Computed values

1. O-site N in amorphous Ga-Zn mixed oxide ([Ga]:[Zn] = 2:1), O site, d(Ga–O) = 1.85, 1.90, 1.90 Å in the defect-free cell: HISS (remark: a learned potential made the glass; not checked against measurements, and a related check on crystals missed; one site in one model) transition level (-/+) below Ec 2.02 eV, transition level (-/+) above Ev 2.22 eV
2. Heusler YAu2In, r²SCAN geometry: HSE06 resistivity–mean free path product, constant-λ approximation 12.4 ×10⁻¹⁶ Ω m²
3. an isolated pair of neutral Ne and Bi atoms, lowest electronic state found, the interaction energy over the bare nuclei's repulsion: scalar-relativistic r²SCAN (remark: not checked against measurements; lacks spin-orbit coupling, which matters here) screening function φ(2.6 Å) 9.39e-05, screening function φ(2.8 Å) 5.24e-05, screening function φ(3 Å) 2.79e-05, screening function φ(3.25 Å) 1.14e-05, screening function φ(3.5 Å) 3.44e-06
4. single-silanol-terminated (101) surface of α-cristobalite SiO2 with a hydroxyl density of 4.9 nm⁻², etch step (*O)3Zr(OH) + HCl(g) → (*O)3ZrCl + H2O(g) (HCl replacing OH; Zr in place of the reacting Si atom), 1.63 nm² slab model: r²SCAN+rVV10 (remark: not checked against measurements; a lower adsorbed state, with the proton already passed, may exist) adsorption energy of the pre-reaction complex (negative if exothermic) -0.47 eV
5. anatase cell of 8 TiO2 units with 4 of its titanium atoms replaced by zirconium, one SQS realization, zero-stress geometry, s.g. P21, axes in the parent anatase setting with a ≤ b: PBEsol on r²SCAN+rVV10 geometries (remark: not checked against measurements) average Born effective charge of O along the a axis -2.95 e, mean Born effective charge Z*bb of O -2.95 e, average c-axis Born charge of oxygen -2.65 e
6. dissociative electron ionisation of an isolated SnBrI molecule giving neutral SnBr, I⁺ and 2 outgoing electrons: CCSD(T)//ωB97X-D3(BJ) (remark: not checked against measurements) thermochemical threshold at 0 K 12.87 eV
7. SiH3 transfer from adsorbed cyclo[CH(SiH3)CHCHCHCH] to the Si-terminated (011) surface of MnP-type RhSi (indexed with b < a < c) to leave adsorbed Cp: harmonic transition-state theory on r²SCAN+rVV10//rev-vdW-DF2 (remark: the same calculation in rev-vdW-DF2 missed its lab check on barriers; a pose with a barely broken bond is lower; it probably has a faster way to split; only an estimate, as no saddle converged) log10 of the rate constant of the forward reaction in s⁻¹ at 200 °C 8.6, log10 of the rate constant of the forward reaction in s⁻¹ at 300 °C 9.5, log10 of the rate constant of the forward reaction in s⁻¹ at 400 °C 10.1
8. aqueous half-reaction [MoO2F3(H2O)]⁻ + H⁺ + e⁻ ⇌ [MoOF3(OH)(H2O)]⁻: ωB97M-V/SMD//B3LYP-D4 with 12 explicit outer waters (remark: the method's mean absolute error on like measurements is 0.19 V) standard reduction potential on the SHE scale 0.34 V